{"formula": "CoNiGe2", "sg": "Pmc21", "case": "(010) surface, 11.9 Å film", "xc": "DFT (LDA)", "N(E) within ~0.2 eV of EF [states/eV per atom]": 0.413}
{"formula": "zinc-blende NbN", "case": "(110) slab, 10.1 Å thin film", "xc": "DFT (r2SCAN)", "N(E) within ~0.2 eV of EF [states/eV per atom]": 0.532}
{"formula": "RhCo", "sg": "R-3m", "case": "(10-11) surface, 4.5 Å film", "xc": "DFT-PBE", "N(E) within ~0.2 eV of EF [states/eV per atom]": 1.290, "spin polarisation of the electronic states near the Fermi level [%]": -17.02, "largest on-site spin moment [μB]": 1.847}
{"formula": "orthorhombic TaNbAsP", "sg": "Imm2", "case": "(010) slab, 3.4 Å thin film", "xc": "DFT-PBEsol", "N(E) within ~0.2 eV of EF [states/eV per atom]": 0.644}
{"formula": "NiAs-type IrSn", "sg": "P63/mmc", "xc": "DFT-PBE", "N(E) within ~0.2 eV of EF [states/eV per atom]": 0.402, "average band velocity magnitude at EF [10⁵ m/s]": 7.627}
{"formula": "TiNbO4", "sg": "Imm2", "xc": "DFT (r2SCAN)", "N(E) within ~0.2 eV of EF [states/eV per atom]": 0.568}
{"formula": "1T-CrTe2", "xc": "vdW-DF-C09", "N(E) within ~0.2 eV of EF [states/eV per atom]": 0.500, "average band velocity magnitude at EF [10⁵ m/s]": 5.286, "spin polarisation of the electronic states near the Fermi level [%]": 46.98, "largest on-site spin moment [μB]": 2.680}
{"formula": "Mo2Re", "sg": "Fmmm", "xc": "vdW-DF-cx", "N(E) within ~0.2 eV of EF [states/eV per atom]": 0.887, "average band velocity magnitude at EF [10⁵ m/s]": 6.518, "VRH shear modulus G [GPa]": 134.3, "aggregate Young's modulus Y (VRH) [GPa]": 352.7, "Poisson's ratio νH in the Hill approximation": 0.313, "longitudinal sound velocity vl (polycrystalline) [km/s]": 5.998}
{"formula": "hexagonal HfNbC2", "sg": "P-6m2", "case": "(11-20) slab, 6.4 Å thin film", "xc": "DFT-PBE", "N(E) within ~0.2 eV of EF [states/eV per atom]": 0.618}
{"formula": "orthorhombic Ta2NbGe4Si2", "sg": "C222", "xc": "DFT (r2SCAN)", "N(E) within ~0.2 eV of EF [states/eV per atom]": 0.357}
{"formula": "monoclinic CoNiSe4", "sg": "P2/m", "case": "(110) slab, 11.6 Å thin film", "xc": "DFT-PBEsol", "N(E) within ~0.2 eV of EF [states/eV per atom]": 0.699}
{"formula": "orthorhombic TiNbMo2", "sg": "Imm2", "case": "(010) slab, 8.8 Å thin film", "xc": "DFT-PBE", "N(E) within ~0.2 eV of EF [states/eV per atom]": 1.092}
{"formula": "cubic Pt", "sg": "Fm-3m", "case": "(111) slab, 20.5 Å thin film", "xc": "DFT-PBE", "N(E) within ~0.2 eV of EF [states/eV per atom]": 1.839}
{"formula": "HfNbS4", "sg": "P2/m", "case": "sheet, 4 layers", "xc": "rev-vdW-DF2", "remark": "doubtful", "N(E) within ~0.2 eV of EF [states/eV per atom]": 0.425}
{"formula": "tetragonal Au2CuSn", "sg": "P4mm", "xc": "DFT (r2SCAN)", "N(E) within ~0.2 eV of EF [states/eV per atom]": 0.278, "average band velocity magnitude at EF [10⁵ m/s]": 9.993}
{"formula": "tetragonal TiCrN2", "sg": "P4/mmm", "case": "(110) slab, 6.2 Å thin film", "xc": "DFT-PBE", "N(E) within ~0.2 eV of EF [states/eV per atom]": 0.320, "spin polarisation of the electronic states near the Fermi level [%]": 23.65, "largest on-site spin moment [μB]": 3.083}